{"formula": "delta-NTa", "sg": "Fm3̄m", "case": "Sb as a dilute alloying solute", "xc": "DFT-r2SCAN", "remark": "it replaces Ta", "dissolution energy at saturation [eV]": 4.27, "change in volume on solute incorporation [Å³ per solute atom]": 13.8}
{"formula": "FHfKS₂", "sg": "P2₁/m", "case": "Cl_S defect, Wyckoff 2e, x = 0.66, y = 0.25, z = 0.37", "xc": "DFT-HSE06", "charge-state transition level (+1/0) referenced to the VBM [eV]": 2.67, "charge-state transition level (+1/0) under the CBM [eV]": 0.08}
{"formula": "Al₄As₃Sb", "sg": "P4̄3m", "case": "V_Sb⁰ defect, Sb-rich limit", "xc": "r²SCAN+rVV10", "E_f [eV]": 3.83}
{"formula": "SbTa₃", "sg": "Pm3̄n", "case": "(100) face, terminated by a half layer of Ta, with Ta₂Sb beneath", "xc": "DFT-r2SCAN", "tensile surface stress τ averaged over in-plane directions [N/m]": 2.3}
{"formula": "Sr6ScAl(BO3)6", "sg": "R-3", "case": "Be on B's site", "xc": "DFT-HSE06", "charge-state transition level (+1/−1) referenced to the VBM [eV]": 1.39, "charge-state transition level (+1/−1) under the CBM [eV]": 5.50}
{"formula": "CdMgTe₂", "sg": "R3m", "case": "V_Te⁰ defect, 3a position, fractional coordinates 0, 0, 0.88, tellurium-rich environment", "xc": "r²SCAN+rVV10", "E_f [eV]": 2.99}
{"formula": "In₂La", "sg": "Imma", "case": "(001) face, La-terminated, with 2 In beneath", "xc": "DFT-r2SCAN", "surface energy σ [J/m2]": 0.83}
{"formula": "BiSbMgO6", "sg": "P42/mnm", "case": "random alloy", "xc": "DFT-r2SCAN", "average bismuth–oxygen nearest-neighbour (NN) separation [angstrom]": 2.10, "average antimony–oxygen nearest-neighbour (NN) separation [angstrom]": 2.00}